{"formula": "NbPt", "sg": "P4/nmm", "case": "at the lattice parameters of WPt", "xc": "r2SCAN meta-GGA", "resistivity at 300 K [μΩ cm]": 11.1}